Computed values

## Gd2S3-type O3Y2
DFT-HSE06 results
calculated energy gap: 4.3 eV
observed: O3Y2 (Ia-3): band gap 5.6 eV (approximate value)

## Ca3Cl12Cs4In [Im-3m, cubic]
DFT-HSE06 results
calculated energy gap: 1.0 eV

## Ge2Sc4Sn [I-42d, tetragonal]
DFT-HSE06 results
calculated energy gap: 0.0 eV

## botallackite (ClCu2H3O3)
r²SCAN+rVV10 results
calculated energy gap: 1.1 eV

## ClCoMoO4 [P4/nmm, tetragonal]
r²SCAN+U+rVV10 results
calculated energy gap: 1.6 eV

## AsEr [Fm-3m, cubic]
DFT-HSE06 results
remark: 4f levels left out
calculated energy gap: 0.0 eV

## Mg2In9Ga [P4/mmm]
DFT-r2SCAN results
calculated energy gap: 0.0 eV

## EuNaO7P2 [P2_1/c, monoclinic]
DFT-r2SCAN results
calculated energy gap: 0.5 eV

## Cs2PdRh2S4 [Fmmm]
r²SCAN+rVV10 results
calculated energy gap: 0.2 eV

## C7H12O10SZn [Cc, monoclinic]
DFT-HSE06 results
calculated energy gap: 4.3 eV

## IrIn3F [Cmmm]
DFT-HSE06 results
calculated energy gap: 0.0 eV

## Ac2CaO6Pb [P2_1/c, monoclinic]
DFT-HSE06 results
calculated energy gap: 3.8 eV

## HfMnO6Ta [P4_2nm, tetragonal]
DFT-HSE06 results
calculated energy gap: 2.8 eV

## wadeite (K2O9Si3Zr)
DFT-HSE06 results
calculated energy gap: 6.7 eV

## SrCa2O3 [P-3m1]
DFT-HSE06 results
calculated energy gap: 5.0 eV

## Ag3Br6Cl2Mo [C2/m, monoclinic]
DFT-HSE06 results
calculated energy gap: 0.0 eV

## C15H18N2O4 [P-1, triclinic]
DFT-HSE06 results
calculated energy gap: 2.6 eV

## Li5RuO5 [C2/m]
DFT-HSE06 results
calculated energy gap: 2.8 eV

## Ce2HfN6Np [P2_1/c, monoclinic]
DFT-r2SCAN results
calculated energy gap: 1.0 eV

## Na2BaThF8 [C2]
DFT-r2SCAN results
calculated energy gap: 7.6 eV

## TlOsF6 [R-3m]
DFT-HSE06 results
calculated energy gap: 3.5 eV

## AgC2N5 [P21/c]
DFT-r2SCAN results
calculated energy gap: 3.1 eV

## AgBa2O6Ru [Pmmn, orthorhombic]
DFT-HSE06 results
calculated energy gap: 0.7 eV

## Fe3Ni3P2 [C2]
DFT-r2SCAN results
calculated energy gap: 0.0 eV